Formula & Symmetry & System & Functional & Remark & Result \\
\hline
Ga dangling bond (backed by three N) with Si in place of the Ga near the interface of SiO2 on the polar faces of Al0.25Ga0.75N & - & 0.6 Å into the Al0.25Ga0.75N from interface 1, the metal face, (0001), of Al0.25Ga0.75N against SiO2 & HSE06 hybrid DFT & one site in one model; its depth differs with its charge; this method missed its lab check & thermodynamic charge transition level ε(+2/+1) referenced to the Al0.25Ga0.75N valence band maximum 2.27 eV \\
hafnium zirconium oxide (HfZrO4) & Pc & Zn_Hf, an ordered alloy, in its lowest form at each charge & r2SCAN meta-GGA & not checked against measurements & relaxation volume for q = -2, EF at the VBM 2.9 Å3; charge-state -2 relaxation volume, Fermi level pinned to the conduction band edge -1.2 Å3; strain derivative of the defect formation energy, dE_f/dε, for biaxial tension in the (001) plane, q = -2, EF at the VBM -23 meV/%; ∂E_form/∂ε for [100] uniaxial loading with free lateral relaxation, tensile strain positive, charge -2, Fermi energy at the VBM 28 meV/% \\
one zinc atom incorporated substitutionally on the silicon sublattice of tetragonal MoSi2 at 2.3 Å below the Mo/Si-terminated (110) surface & - & - & rev-vdW-DF2 & - & height h of Zn above the top atoms of the bare surface -2.25 Å; shift of Zn from its lattice site 0.03 Å; nearest-neighbor Zn–Si distance 2.55 Å; nearest-neighbor Zn–Mo distance 2.67 Å; Zn Bader charge 0.05 e; maximum host-atom displacement Δr_max 0.14 Å \\
Si & - & Co interstitial migration, path: the lowest for long-range travel, charge 0 & r2SCAN meta-GGA & a rival form or path lies close; this method missed its lab check & ΔVm (> 0 if the migration barrier rises under compression) 5.0 Å3; rate of change of the diffusion barrier with equibiaxial tensile strain in the (001) plane, lowest value over orientations -55 meV/%; biaxial strain sensitivity of the activation energy for migration, (001) plane, tension positive, signed maximum over orientations -30 meV/%; smallest signed change in migration barrier per unit tensile strain over all orientations, uniaxial stress along [110] -32 meV/%; (∂Em/∂ε)_max over orientations, uniaxial stress along [110], tension positive -9 meV/% \\
gas-phase reaction Ba(acac)2 → Ba(acac) + acac & - & acac: acetylacetonato & PBE0-D3(BJ) & - & Ba-L bond length in the reactant (L = leaving ligand, bound through O) 2.534 Å; summed Wiberg-Mayer bond order to the departing ligand 0.25; net Bader charge on the leaving group in the reactant -0.86 e; vertical bond dissociation energy, electronic energy only 524 kJ/mol \\
aluminum antimonide (AlSb) & F-43m & perfect screw dislocation, Burgers vector 1/2⟨110⟩, line along ⟨110⟩, core structure: glide set, reconstructed with a double period, dipole array with cores 21 Å apart & HSE06 on r²SCAN geometries & this method missed its lab check & highest occupied level relative to the bulk VBM (bulk band gap 1.79 eV) 0.20 eV; lowest unoccupied state above the bulk valence band maximum, for a bulk band gap of 1.79 eV 1.24 eV \\
amorphous In-Zn oxide (In:Zn = 1:1) & - & interstitial H (charge 0; as H on metal; nearest metals Zn at 1.7 Å, Zn at 1.8 Å, In at 2.4 Å, Zn at 3.2 Å and In at 3.3 Å) & r2SCAN meta-GGA & not checked against measurements; a learned potential made the glass; the structure isn't a minimum in HSE06; this form is never the stable one in HSE06 & RMS field spread σB of the whole In, Ga and H EPR hyperfine pattern about its center of gravity 12.9 mT; second-moment width √M2 of the full In, Ga and H ESR hyperfine envelope omitting the nucleus with the largest share of M2 9.9 mT; unpaired-spin participation ratio relative to the cell size (about 160 atoms) 0.064 \\
InGaZnO4 & P2/m & Al on Ga's site next to interstitial O, Ga and Zn ordered in rows, charge +2, C1 symmetry, local vibrational mode: the 5th highest of 5, mostly of atoms other than the defect's O and Al & r2SCAN meta-GGA & may lie within the host's longitudinal optical band & kinetic energy distribution (KED) fraction for one oxygen atom in the vicinity of the defect 0.38; fraction of the mode's kinetic energy on an O atom 1.77 Å from the defect's Al (larger fraction of 2 such atoms) 0.18; fraction of the mode's kinetic energy on an O atom 1.77 Å from the defect's Al (smaller fraction of 2 such atoms) 0.17; fractional contribution of the defect's aluminum atom to the kinetic energy of the mode 0.03; fractional contribution of the defect's oxygen atom to the kinetic energy of the mode 0.03 \\
TiSi2(001) (Strukturbericht C54, clean surface) & - & surface Si atom (bonded to 4 Ti and 3 Si, and to Ge of the adsorbate; 0.1 Å below the adsorbate-free surface's top heavy atom; one of 2 alike) beside intact adsorbed GeH4, coverage 0.64 per nm² & RPBE ΔSCF on r²SCAN+rVV10 geometries & its lab check passed, but had no case like this; the thin slab distorts; the surface is metastable, as it has a lower form; partly dissociated, with a bond stretched by over 18%; at best metastable, as a reacted form is lower & Si 2p3/2 core-level binding energy relative to EF (calibrated against one experimental peak) 99.18 eV; Si 2p3/2 binding energy shift relative to the substrate peak 0.10 eV \\
4H-SiC & P6_3mc & B_i, net spin 0 μB at charge +3 and 1 μB at charge +2, in a metastable form at charge +3 & DD-r²SCAN & - & charge-state transition level (+2/+3) referenced to the VBM 0.84 eV; charge-state transition level (+2/+3) under the CBM 2.66 eV \\
isolated system of one neutral tungsten atom and one neutral iridium atom & - & lowest electronic state found, head-on collision, by centre-of-mass energy & scalar-relativistic Hartree-Fock & not checked against measurements; lacks spin-orbit coupling, which matters here & r_min at 3 eV 1.935 Å; r_min at 10 eV 1.672 Å; r_min at 30 eV 1.457 Å; r_min at 100 eV 1.215 Å \\
wurtzite GaN with Zn on 12.5% of the cation sites and compensating vacancies on 4.17% of the N sites & - & stress-free, one quasi-random Ga42Zn6N46 cell & r²SCAN+rVV10 & not checked against measurements & squared thickness-mode coupling factor k_t² 1.9 % \\
reaction 2 [Al(CH3)2Cl]2(g) + NiCl2(g) → NiAl(s) + 3 Al(CH3)Cl2(g) + 5 CH3(g) & - & - & CCSD(T) with measured sublimation enthalpies and rev-vdW-DF2's formation energy of the solid & - & reaction enthalpy ΔH at T = 298 K 6.50 eV \\
bare Ir(111) & - & C atom (bonded to 2 H and 2 C) of intact adsorbed CpH, coverage 0.98 per nm² & RPBE ΔSCF on r²SCAN+rVV10 geometries & its lab check passed, but had no case like this & C 1s core-level binding energy relative to EF (calibrated against one experimental peak) 284.04 eV \\
alpha-quartz SiO2 & - & F_O-H_i associate, charge -1, spin 1/2, about C1 symmetry, nucleus: O with 2 Si at 1.59 to 1.68 Å, 3.62 Å from the atom with the most spin & PBEsol on HSE06 geometries & this charge is never the stable one & Fermi contact hyperfine coupling a_iso of ¹⁷O -12.8 MHz; b(¹⁷O) in A∥ = a + 2b -2.83 MHz; ¹⁷O nuclear quadrupole coupling e²Qq/h -5.23 MHz; local spin population from Voronoi analysis 0.024 electrons \\
carbon dangling bond back-bonded to three silicon atoms near the interface of SiO2 on the polar basal faces of 4H-SiC (model #4) & - & 0.8 Å into the 4H-SiC from interface 2, the C face, (000-1), of 4H-SiC against SiO2, total charge 0, reaction: C• + H2 → C-H + H & HSE06 hybrid DFT & one path at one site in one model; the reactants have a lower arrangement; this method missed its lab check & forward reaction barrier 0.12 eV \\
P-4m2 Si3Ge with 7.5×10²⁰ Ga atoms/cm³ occupying 2.08% of the Si positions & - & ordered alloy, periodic array of neutral dopants, site beside 2 Si and 2 Ge, at the undoped r2SCAN lattice, site symmetry mm2, no spin-orbit coupling & r2SCAN meta-GGA & not checked against measurements; another form is close in energy, and other methods may prefer it & E_VBM − EF of the pure host at equal hole concentration with a homogeneous compensating background charge 0.284 eV \\
gaseous C6H5F & - & name: fluorobenzene & ωB97M-V//ωB97X-D3(BJ) & - & proportion of C 2p character in the vertically ionised molecular orbital 89 %; proportion of F 2p character in the vertically ionised molecular orbital 9 %; RMS radius of the orbital vacated by vertical ionization 1.8 Å \\
bixbyite In2O3 exposing an adsorbate-free (111) plane & - & Cl atom (bonded to 3 In of the surface) of the adsorbed product of the step MoO2Cl2 → MoO2Cl* + Cl*, coverage 0.56 per nm² & r²SCAN ΔSCF on r²SCAN+rVV10 geometries & not checked against measurements; the product may have lower forms & Cl 2p3/2 XPS chemical shift referenced to the Cl atom bonded to Mo in the free MoO2Cl2 molecule -2.01 eV; ΔBE_initial(Cl 2p3/2) vs. Cl bonded to Mo in MoO2Cl2(g) -0.42 eV; Cl 2p3/2 final-state shift (screening part only) vs. Mo-bonded Cl in MoO2Cl2(g) -1.59 eV \\
a-Al2O3 with OH coverage of 7.2 nm⁻² & - & Ru atom (bonded to 8 C) of intact adsorbed RuCpEt(CO)2, coverage 0.90 per nm² & HSE06 ΔSCF on r²SCAN+rVV10 geometries & not checked against measurements; one small patch, and a learned potential made the glass; the surface is metastable, as it has a lower form; less sure for a transition metal in a compound & core-level Ru 3d5/2 binding-energy shift (relative to Ru bonded to 8 C in gaseous RuCpEt(CO)2) -0.01 eV \\
Mo & Im-3m & cleavage through a sheet of interstitial H in the (100) plane, 20.14 H per nm² or 2 per primitive cell of the plane, neutral cell, cut between atomic planes 1.58 Å apart & RPBE on rescaled r²SCAN geometries & may be of another magnetic state; may depend on the slab's thickness & change in relaxed work of separation per H atom (bulk-to-surface segregation energy, negative if embrittling) -0.90 eV; relative change in relaxed work of separation with respect to the pure crystal -47.2 % \\
reaction RuI(CO)4(g) → RuI(CO)3(g) + CO(g) & - & - & r²SCAN-D4//ωB97X-D3(BJ) & not checked against measurements & ΔE_diss(0 K) 1.39 eV \\
Sr/Ge co-substituted wurtzite GaN with cation-site fractions of 8.33% Sr and 8.33% Ge & - & stress-free, one quasi-random Ga40Sr4Ge4N48 cell & DFT-LDA & not checked against measurements; the atoms moved further after the cell was relaxed, which leaves some stress & squared thickness-mode coupling factor k_t² 3.0 % \\
gaseous MoI2 & - & name: molybdenum diiodide & B2GP-PLYP-D3(BJ)//ωB97X-D3(BJ) & not checked against measurements & VIE 7.98 eV; adiabatic IE 7.94 eV; adiabatic electron affinity (EA_a) 2.80 eV \\